Simulation summary

Rh_V in D022 VAl3 (site fraction 1/9) was studied in BEEF-vdW (remark: doubtful: it includes the strain energy of another functional's geometry), where its substitution energy E_sub equals -0.54 eV.
Bi2SbAs5Te6 (Pm, #6) was studied in SCAN+rVV10 (remark: doubtful: it relaxed to a cell whose proportions differ from the given one's by over 8%), where its formation energy referenced to the Pm phases of Bi3As5Te6 and Sb3As5Te6 equals -0.380 meV atom⁻¹.
Within r2SCAN+SOC, the (101) surface plane of Rh3BSn (P4/mbm, #127) (10.2 Å thick film) is found to have a calculated electronic band gap of 0.00 eV.
The (11-20) surface plane of iridium boride IrB3 (P-6m2, #187) (8.7 Å thick film) was studied in DFT-PBEsol, where its work function Φ equals 5.52 eV.
RbK2TeH (P4/mmm, #123) was studied in PBEsol+D3(BJ), where its calculated largest energy gap near the Fermi level equals 2.614 eV and its calculated energy gap between occupied and unoccupied states equals 2.614 eV.
Pb substituting for Mo in Zr6MoAg (C2/m) (1 in 4) was studied in DFT-r2SCAN, where its substitution energy E_sub equals -0.77 eV.
The (10-10) surface plane of SrSiV2O8 (P-3, #147) (4.6 Å thick film) was studied in WC (remark: doubtful: it includes the strain energy of another functional's geometry), where its surface energy γ equals 0.72 J m-2.
Fe substituting for Cu in CuInCrS4 (Imma) (1 in 4) was studied in PBEsol+DMFT, where its maximum long-time d-shell magnetic moment in the paramagnetic phase equals 3.226 μB and its instantaneous d-shell moment (maximum over sites) equals 3.332 μB.